According to r2SCAN+rVV10, the reaction Hf-O + H2 → Hf-H + H-O of one molecule with one Hf-O bond in HfO₂ in the amorphous state (at one 2.17 Å bond picked as typical, with the attacked Hf bonded to 7 O, and the leaving O to 4 Hf at angles of 101°, 106° and 130° to the bond, with the molecule beside it, before it reacts) (remark: a learned potential made the glass) has a Bader charge on the attacked Hf atom of 2.67 e, a net atomic charge of the leaving O from Bader analysis of -1.31 e, a Bader charge of the molecule's attacking hydrogen of 0.07 e and a q_Bader(transferred H) of -0.08 e.

At the r2SCAN+rVV10 level, the reaction Hf-O + H2O → Hf-OH + H-O of one molecule with one Hf-O bond in amorphous Hf2Si2O5N2 (at one 2.11 Å bond picked as typical, with the attacked Hf bonded to 4 O and 2 N, and the leaving O to 1 Si and 2 Hf at angles of 97° and 100° to the bond, before the molecule comes) (remark: a learned potential made the glass) shows a Bader charge on the attacked Hf atom of 2.53 e and a net atomic charge of the leaving O from Bader analysis of -1.47 e.

According to r2SCAN+rVV10, the reaction Hf-O + NH3 → Hf-NH2 + H-O of one molecule with one Hf-O bond in amorphous HfSiO4 (at one 2.16 Å bond picked as typical, with the attacked Hf bonded to 7 O, and the leaving O to 3 Hf at angles of 90° and 147° to the bond, in the product) (remark: a learned potential made the glass; other bonds change too; the attacked bond doesn't fully break) has a Bader charge on the attacked Hf atom of 2.66 e, a net atomic charge of the leaving O from Bader analysis of -1.32 e, a net Bader charge on the reacting molecule's N of -1.43 e and a q_Bader(transferred H) of 0.63 e.